Computed values

Ba2Si3Zn (Fmmm) / r2SCAN / L* value 67 / CIELAB a* (+ red, − green) -5 / b* -2 / metric chroma C*ab 5
P2PrRu2 (I4/mmm) / r2SCAN / L* value 71 / CIELAB a* (+ red, − green) 0.00 / b* 0.00 / metric chroma C*ab 1
Hf4VBi2 (I4/mcm) / r2SCAN / L* value 78 / CIELAB a* (+ red, − green) -1 / b* 1 / metric chroma C*ab 1
NpRu2RhB2 (Cmmm) / r2SCAN / L* value 76 / CIELAB a* (+ red, − green) 4 / b* 3 / metric chroma C*ab 5